DFT results

When RbCr₂F₇ [Pmc2₁, orthorhombic] is calculated with r2SCAN+U, the density ρ is 3.88 g cm⁻³.
We ran r2SCAN+rVV10 on LuBiTe₃ [R3m, rhombohedral] and found that its density ρ is 7.57 g cm⁻³, its energy above the convex hull of competing phases is 23 meV/atom and its atomisation energy per atom is 3.82 eV/atom.
When Sc₃Ta₂N₆ [C2/m, monoclinic] is calculated with r²SCAN, the density ρ is 7.54 g cm⁻³, the energy above the convex hull of competing phases is 65 meV/atom, the atomisation energy per atom is 6.89 eV/atom and the density of states at the Fermi energy is 0.20 per eV per atom.
When La₂FeReN₆ [Fm3̄m, cubic] is calculated with r²SCAN, the density ρ is 8.59 g cm⁻³, the energy above the convex hull of competing phases is 186 meV/atom, the atomisation energy per atom is 5.54 eV/atom and the density of states at the Fermi energy is 0.20 per eV per atom.
When LiZrNF₂ [R3m, rhombohedral] is calculated with rev-vdW-DF2, the density ρ is 3.69 g cm⁻³ and the energy above the convex hull of competing phases is 279 meV/atom.
We ran r2SCAN+rVV10 on CrP₂O₇ [C2, monoclinic] and found that its density ρ is 3.50 g cm⁻³, its atomisation energy per atom is 5.36 eV/atom and its density of states at the Fermi energy is 0.128 per eV per atom.
We ran r2SCAN+U on Mn₃Fe₂F₁₂ [R3̄c, rhombohedral] and found that its density ρ is 2.57 g cm⁻³ and its energy above the convex hull of competing phases is 102 meV/atom.
We ran r²SCAN on CsNbN₂ [Fd3̄m, cubic] and found that its density ρ is 4.79 g cm⁻³, its energy above the convex hull of competing phases is 9 meV/atom and its atomisation energy per atom is 5.17 eV/atom.
We ran r²SCAN on Ni₉Ga₇ [Immm, orthorhombic] and found that its density ρ is 9.00 g cm⁻³, its energy above the convex hull of competing phases is 54 meV/atom, its atomisation energy per atom is 4.19 eV/atom and its density of states at the Fermi energy is 0.53 per eV per atom.
We ran r²SCAN on Mn₅As₂Se₂ [Pccm, orthorhombic] and found that its density ρ is 4.78 g cm⁻³ and its atomisation energy per atom is 3.63 eV/atom.
We ran r2SCAN+rVV10 on Ra₂BaBr₆ [P6̄2m, hexagonal] and found that its density ρ is 5.66 g cm⁻³, its energy above the convex hull of competing phases is -4 meV/atom and its atomisation energy per atom is 4.14 eV/atom.
When KNaSe [Pnma, orthorhombic] is calculated with r²SCAN, the density ρ is 2.79 g cm⁻³, the energy above the convex hull of competing phases is -32 meV/atom and the atomisation energy per atom is 2.80 eV/atom.
When Cu₂GeO₄ [I4̄2m, tetragonal] is calculated with r²SCAN, the density ρ is 5.21 g cm⁻³, the energy above the convex hull of competing phases is 113 meV/atom and the atomisation energy per atom is 4.39 eV/atom.
When Cs₂PdBi₂ [Cmcm, orthorhombic] is calculated with GGA-PBE, the density ρ is 6.07 g cm⁻³, the energy above the convex hull of competing phases is -51 meV/atom and the atomisation energy per atom is 2.45 eV/atom.
When ScB₂O₄F [Amm2, orthorhombic] is calculated with r²SCAN, the density ρ is 2.79 g cm⁻³, the energy above the convex hull of competing phases is 71 meV/atom and the atomisation energy per atom is 6.65 eV/atom.
When Hf₃Ni₃Zn₃H₂ [P6̄2m, hexagonal] is calculated with r²SCAN, the density ρ is 10.83 g cm⁻³, the atomisation energy per atom is 4.26 eV/atom and the density of states at the Fermi energy is 0.66 per eV per atom.